Within transition-state theory on r²SCAN+rVV10 (no better than guessing on published processes), the initial uptake of tetrakis(ethylmethylamido)hafnium with no inhibitor on bare Cu(111) versus bare amorphous HfO2 (precursor at 10 Pa) (remark: this method missed its lab check on sticking probabilities; first steps on ideal surfaces, not a film's selectivity; one patch of a glass that a learned potential made; this approach missed its lab check on selectivity; uptake on Cu(111) may be too high; uptake on bare HfO2 may be too high) is found to have a log10 of the uptake rate on Cu(111) over that on bare HfO2 (150 °C) of 0.0, a log10 of the uptake rate on Cu(111) over that on bare HfO2 (250 °C) of 0.0 and a log10 of the uptake rate on Cu(111) over that on bare HfO2 (350 °C) of 0.0.